Task: estimate the r²SCAN+rVV10 result for a shorted capacitor of tetragonal (P4mm) PbTiO3 (001) on SrO-ended SrRuO3(001) and under SrO-ended SrVO3(001) (17 cation planes thick, ending in TiO2, cubic perovskite SrRuO3 and cubic perovskite SrVO3 strained to fit the film, abrupt single-domain model, polarized away from the top interface, reached by spontaneous reversal from the opposite polarity, planes counted from the interface that the polarization points away from) (remark: not checked against measurements).
Answer: cation–anion polar displacement along the film normal in cation plane 13 0.22 Å, cation–anion polar displacement along the film normal in cation plane 14 0.27 Å, cation–anion polar displacement along the film normal in cation plane 15 0.22 Å, cation–anion polar displacement along the film normal in cation plane 16 0.27 Å and cation–anion polar displacement along the film normal in cation plane 17 0.18 Å

Task: estimate the r²SCAN+rVV10 result for a shorted MIM structure with TiN(001) plates and a (001)-oriented P4mm PbZr₀.₅Ti₀.₅O₃ insulator (16 cation planes thick, ending in (Zr,Ti)O2 below and PbO above, ordered alloy, rock-salt TiN strained to fit the film, abrupt single-domain model, polarized away from the top interface, planes counted from the interface that the polarization points away from) (remark: not checked against measurements; the electrode is strained by up to 5.5%).
Answer: cation–anion polar displacement along the film normal in cation plane 13 0.43 Å, cation–anion polar displacement along the film normal in cation plane 14 0.28 Å, cation–anion polar displacement along the film normal in cation plane 15 0.39 Å and cation–anion polar displacement along the film normal in cation plane 16 0.10 Å

Task: estimate the r²SCAN+rVV10 result for a shorted MIM structure with VN(001) plates and a (001)-oriented P4mm KNbO₃ insulator (17 cation planes thick, ending in KO, rock-salt VN strained to fit the film, started as one domain, polarity named as it started, planes counted from the interface that the polarization points away from) (remark: not checked against measurements; the film split into two opposed domains, so its polarization and field are only means).
Answer: cation–anion polar displacement along the film normal in cation plane 13 -0.10 Å, cation–anion polar displacement along the film normal in cation plane 14 -0.18 Å, cation–anion polar displacement along the film normal in cation plane 15 -0.16 Å, cation–anion polar displacement along the film normal in cation plane 16 -0.25 Å and cation–anion polar displacement along the film normal in cation plane 17 -0.50 Å